Calculated properties

crystal, symmetry, functional, magnetization M [Bohr magnetons per atom]
trigonal CsPaF6, P-31c, r2SCAN+rVV10, 0.00
orthorhombic BeBrF, C2221, r2SCAN+rVV10, 0.00
orthorhombic W2Ni2OsSi, Cmcm, DFT-r2SCAN, 0.00
VCoNi, Imm2, DFT-r2SCAN, 0.00
orthorhombic Sc2Ir3Si2, Pbam, DFT-r2SCAN, 0.00
orthorhombic NiSe, Pca21, DFT-r2SCAN, 0.00
Ba3CrS5, P63/mcm, DFT-r2SCAN, 0.03
rhombohedral GdOCl, R-3m, r2SCAN+rVV10, 0.00
bcc Tc, -, DFT-r2SCAN, 0.00
tetragonal LiTiCu2, P4/nmm, DFT-r2SCAN, 0.00
orthorhombic U5Si2B4, Immm, DFT-r2SCAN, 0.68
orthorhombic GaSbSe3, Pnma, r2SCAN+rVV10, 0.00
tetragonal Ba2Sr2Mn2Fe2O9, P4/mmm, DFT-r2SCAN, 0.00
trigonal K3La3Te2S4, P-3m1, r2SCAN+rVV10, 0.00
cubic K2SiH6, Fm-3m, DFT-r2SCAN, 0.00
rhombohedral Rb2BrCl, R-3m, r2SCAN+rVV10, 0.00
monoclinic Y2TeI4, C2/m, DFT-r2SCAN, 0.00
TiTc2, I4/mmm, DFT-r2SCAN, 0.00
tetragonal AlTiTaO6, P42nm, DFT-r2SCAN, 0.00
BaSr2S3, P63/mmc, r2SCAN+rVV10, 0.00
ScTiGe, I4/mmm, DFT-r2SCAN, 0.54
trigonal Na3VCl6, P-31c, DFT-PBE, 0.00
rhombohedral ThCoNi4, R-3m, DFT-r2SCAN, 0.43
orthorhombic Cs5GdTeSe3, Pmn21, DFT-PBE, 0.70